{"formula": "clean GaAs(001)-β2(2×4)", "case": "neutral Ge atom on Ga's site, 2.55 nm² cell", "xc": "RPBE//r2SCAN+rVV10", "remark": "r2SCAN+rVV10 missed its lab check", "segregation energy from layer 6 to a threefold site in layer 2, negative if favored [eV]": -0.48}